Computed values

Compound	Symmetry	System	Functional	Bulk modulus [GPa]	observed
Mn-Fe-Co compound MnFe$_{2}$Co$_{9}$	P4/mmm, no. 123	-	MACE-MPA-0 (machine-learned potential)	145	-
NaLaHf$_{2}$O$_{6}$ (sodium lanthanum hafnium oxide)	Cmmm, no. 65	-	DFT (PBE)	150	-
SbAlSe$_{2}$Te	R3m, no. 160	-	PET-OMAD-S+D3(BJ) (machine-learned potential)	49	-
LaSnPt2	P4/mmm	-	DFT (PBE)	102	-
TiTaMo2	Pmmm	-	EAM (force field)	202	-
TiSiO$_{4}$	I$\bar{4}$, no. 82	-	DFT (PBEsol)	102	-
RuSi (ruthenium silicide)	P2$_{1}$3, no. 198	in the unit cell of CoSi	PET-OMAD-S (machine-learned potential)	553	-
Ag-In-Sn compound Ag$_{6}$InSn	Pmm2, no. 25	-	PET-OMat-S (machine-learned potential)	70	-
ordered Cd$_{0.5}$Hg$_{0.5}$S	P3m1, no. 156	-	DFT (PBEsol)	61	-
GaBP2	P3m1	-	MACE-MPA-0 (machine-learned potential)	93	-
Li$_{4}$PH	I4$_{1}$/a, no. 88	-	PBE+D3	34	-
NiAs-type AlP	P63/mmc	-	WC	110	AlP (F-43m): bulk modulus = 95 GPa
AlB2-type TiB2	P6/mmm	-	r2SCAN meta-GGA	262	bulk modulus = 252 GPa (hexagonal, from single-crystal elastic constants)
Pb$_{2}$CGe	P$\bar{4}$m2, no. 115	-	DFT (PBE)	49	-
trigonal Te	P3$_{1}$21, no. 152	-	r2SCAN meta-GGA	16	bulk modulus = 23 GPa (measurement temperature between 1 and 300 K)
zinc-blende CdSe	F-43m	-	DFT (PBEsol)	53	CdSe (P63mc): bulk modulus = 53 GPa
Cu-Rh-Al compound CuRhAl$_{2}$	P4/mmm, no. 123	-	PET-OMat-S (machine-learned potential)	150	-
Mo-Ru-Al compound MoRu$_{2}$Al	Fm$\bar{3}$m, no. 225	in the unit cell of NbRu$_{2}$Al	DFT (PBEsol)	227	-
Sc$_{3}$TiN$_{4}$ (scandium titanium nitride)	Pm$\bar{3}$m, no. 221	-	WC	232	-
LiAgCl$_{2}$ (lithium silver chloride)	Pmn2$_{1}$, no. 31	-	r2SCAN meta-GGA	26	-
CsRbMnH6	F-43m	-	PET-OMat-S+D3(BJ) (machine-learned potential)	14	-
Au-Ag compound AuAg	P4/mmm, no. 123	-	EAM (force field)	137	-
marcasite-type RuAs$_{2}$	Pnnm, no. 58	-	RPBE	132	-
PtSr$_{2}$O$_{2}$S$_{2}$	I4/mmm, no. 139	-	MACE-MPA-0 (machine-learned potential)	69	-